DFT results

Sc2SbS (R3m), (11-20) surface, 7.4 Å film
functional: r2SCAN meta-GGA
calculated electronic band gap: 0.00 eV

TbSeO3Cl (Pnma), (010) surface, 3.5 Å film
functional: HISS
calculated electronic band gap: 6.77 eV

Cs₂Cd₂SPo₂ (C2/m, No. 12), (010) surface, film thickness 9.4 Å
functional: r2SCAN+rVV10
calculated electronic band gap: 1.82 eV

Ag₅ZnP (P4/mmm, No. 123)
functional: DFT (PBEsol)
calculated electronic band gap: 0.00 eV

ordered Ga₀.₅Al₀.₅As₀.₅Sb₀.₅ (Cm, No. 8), (010) surface, film thickness 10.6 Å
functional: HSE03
calculated electronic band gap: 0.00 eV

MgSbAs (Cmc2₁, No. 36)
functional: DFT (PBEsol)
calculated electronic band gap: 0.00 eV

CaScPt₂Ga₂ (P-3m1, No. 164), (11-20) surface, film thickness 8.7 Å
functional: HSE06 hybrid DFT
calculated electronic band gap: 0.00 eV

Zr₃Pd₄SbPAs₂ (Fmm2, No. 42)
functional: HSE12
calculated electronic band gap: 0.65 eV